- CoNi2Si6 (space group I4/mmm, tetragonal), at 3 GPa: DFT-PBEsol volume change -1.644 %
- W4S3Se4Te (space group P3m1, trigonal), at 0.5 GPa: r2SCAN+D3(BJ) volume change -1.102 %